{"compound": "gaseous ZrCp(NMe2)3⁺", "system": "doublet, cation of: (cyclopentadienyl)tris(dimethylamido)zirconium", "method": "ωB97X-D3(BJ)", "shortest central atom–ligand distance d(Zr–C) [Å]": 2.469, "longest center-to-ligand Zr–C distance [Å]": 2.531, "shortest central atom–ligand distance d(Zr–N) [Å]": 1.997, "longest center-to-ligand Zr–N distance [Å]": 2.270, "minimum Cp–Zr–N angle [deg]": 107, "Cp-Zr-N angle (max.) [deg]": 120}
{"compound": "gaseous ZrCp2(OH)2", "method": "PBE0-D3(BJ)", "shortest Zr-C bond length (center to ligand) [Å]": 2.533, "d_max(Zr-C), center to ligand [Å]": 2.562, "Zr-O bond distance, center to ligand [Å]": 1.990, "intrinsic atomic orbital (IAO) charge of the central Zr atom [e]": 1.48, "Bader charge of the central Zr atom [e]": 2.36}
{"compound": "gaseous [Zr(vinyl)4]2", "method": "PBE0-D3(BJ)", "shortest Zr-C bond length (center to ligand) [Å]": 2.172, "d_max(Zr-C), center to ligand [Å]": 2.792, "intrinsic atomic orbital (IAO) charge of the central Zr atom [e]": 1.24, "Bader charge of the central Zr atom [e]": 2.21, "M···M distance (M = central atom) [Å]": 3.196}
{"compound": "gaseous Zr(CH3)2Cp2", "method": "PBE0-D3(BJ)", "shortest Zr-C distance from center to ligand [Å]": 2.269, "longest center-to-ligand Zr-C distance [Å]": 2.544, "intrinsic atomic orbital charge of the central Zr atom [e]": 1.31, "Bader charge on the central Zr [e]": 2.10}
{"compound": "gaseous Zr(MeCp)(OMe)3", "method": "PBE0-D3(BJ)", "shortest Zr-C bond length (center to ligand) [Å]": 2.525, "d_max(Zr-C), center to ligand [Å]": 2.545, "Zr-O bond distance, center to ligand [Å]": 1.935, "intrinsic atomic orbital (IAO) charge of the central Zr atom [e]": 1.52, "Bader charge of the central Zr atom [e]": 2.50}
{"compound": "gaseous ZrCp(NMe2)⁻", "system": "quartet, anion of: (cyclopentadienyl)(dimethylamido)zirconium", "method": "ωB97X-D3(BJ)", "remark": "a ground state's spin is unsure", "shortest central atom–ligand distance d(Zr–C) [Å]": 2.423, "longest center-to-ligand Zr–C distance [Å]": 2.542, "Zr-N internuclear distance [Å]": 2.129, "∠Cp–Zr–N [deg]": 144}
{"compound": "gaseous ZrCp2(OiPr)2", "method": "PBE0-D3(BJ)", "shortest Zr-C bond length (center to ligand) [Å]": 2.542, "d_max(Zr-C), center to ligand [Å]": 2.567, "Zr-O bond distance, center to ligand [Å]": 1.955, "intrinsic atomic orbital (IAO) charge of the central Zr atom [e]": 1.45, "Bader charge of the central Zr atom [e]": 2.36}
{"compound": "gaseous ZrCp2⁺", "system": "doublet, cation of: bis(cyclopentadienyl)zirconium", "method": "ωB97X-D3(BJ)", "shortest central atom–ligand distance d(Zr–C) [Å]": 2.410, "longest center-to-ligand Zr–C distance [Å]": 2.475, "cyclopentadienyl–zirconium–cyclopentadienyl angle [deg]": 139}
{"compound": "gaseous ZrCpMe3⁻", "system": "doublet, anion of: (cyclopentadienyl)trimethylzirconium", "method": "ωB97X-D3(BJ)", "shortest central atom–ligand distance d(Zr–C) [Å]": 2.315, "longest center-to-ligand Zr–C distance [Å]": 2.627, "minimum C-Zr-C angle [deg]": 90, "widest C–Zr–C angle [deg]": 117, "smallest angle at Zr between C and a Cp ring centroid [deg]": 108, "maximum C–Zr–Cp angle [deg]": 144}
{"compound": "gaseous ZrCp(NMe2)2", "system": "name: (cyclopentadienyl)bis(dimethylamido)zirconium", "method": "ωB97X-D3(BJ)", "shortest central atom–ligand distance d(Zr–C) [Å]": 2.480, "longest center-to-ligand Zr–C distance [Å]": 2.540, "shortest central atom–ligand distance d(Zr–N) [Å]": 2.043, "longest center-to-ligand Zr–N distance [Å]": 2.066, "minimum Cp–Zr–N angle [deg]": 120, "Cp-Zr-N angle (max.) [deg]": 121}
{"compound": "gaseous Zr(allyl)Cl3", "system": "name: (allyl)trichlorozirconium", "method": "ωB97X-D3(BJ)", "shortest central atom–ligand distance d(Zr–C) [Å]": 2.336, "longest center-to-ligand Zr–C distance [Å]": 2.464, "shortest central atom–ligand distance d(Zr–Cl) [Å]": 2.339, "longest center-to-ligand Zr–Cl distance [Å]": 2.356, "minimum Cl-Zr-Cl angle [deg]": 103, "widest Cl–Zr–Cl angle [deg]": 116}
{"compound": "gaseous ZrCpMe3", "method": "PBE0-D3(BJ)", "shortest Zr-C bond length (center to ligand) [Å]": 2.233, "d_max(Zr-C), center to ligand [Å]": 2.518, "intrinsic atomic orbital (IAO) charge of the central Zr atom [e]": 1.45, "Bader charge of the central Zr atom [e]": 2.20}